First-principles data

- α-cristobalite SiO2(101) slab bearing 4.9 single silanols (≡Si-OH) per square nanometer of surface, band of the C-C stretch of CH bonded to two C and Hf (the higher in wavenumber of 2 such; 2 modes per cell) at the reacting site before the step O-Hf(C5H5)(NMe2)2* → O-HfH(C5H5)(NMe2)* + MeN=CH2 (earlier: HfCp(NMe2)3 binds at O-H and loses NMe2 as HNMe2), simulation cell of 1.6 nm²: r2SCAN+rVV10 avg. bond length (stretching bonds) 1.416 Å, Cartesian force constant of the bonded pair projected onto the bond axis 29.0 eV/Å², weight of the assigned motion in the band 71 %